crystal & symmetry & functional & remark & formation energy from the elements [eV/atom] \\
\hline
TaNb3CN3 & P3m1 & optB86b-vdW & doubtful: it includes the strain energy of another functional's geometry & -0.68 \\
Sr$_4$AsBiO & I4mm, tetragonal & DFT-LDA & - & -1.82 \\
InAlSe$_2$ & Pnma, orthorhombic & r²SCAN & - & -0.74 \\
Mg$_3$Mn$_2$HgSe$_6$ & P3m1, trigonal & GGA-PBEsol & not the ground state & -0.70 \\
AgGaGe$_5$ & P4/mmm, tetragonal & GGA-PBEsol & - & 0.23 \\
CdInSbS & R3m, rhombohedral & DFT-LDA & doubtful: it includes the strain energy of another functional's geometry & -0.30 \\
LuZrPSe & R3m, rhombohedral & r²SCAN & - & -1.67 \\
Li$_2$CaZnSb$_2$ & P$\bar{4}$m2, tetragonal & PET-OMat-S (machine-learned potential) & - & -0.53 \\